DFT results

## ordered Ga0.375Al0.625P (#38), neutral missing P atom (VP) (site 6 of 6), 32-site supercell, all Δμ = 0 relative to the elemental phases
PBEsol results
defect formation enthalpy ΔH_f: 4.0 eV

## Lu5Tl3 (P63/mcm), neutral O interstitial, 32-atom cell, Tl-rich
r2SCAN results
defect formation enthalpy ΔH_f: -5.9 eV

## Ir2RhAl3 (P4/mmm), neutral Ir vacancy, 24-atom cell, from the pure elements
OFR2 results
defect formation enthalpy ΔH_f: 1.7 eV

## Mn3Co4Pt (P4mm), neutral Co vacancy (next to 4 Co and 8 Mn), 32-atom cell, from the pure elements
PET-OMat-S (machine-learned potential) results
defect formation enthalpy ΔH_f: 2.2 eV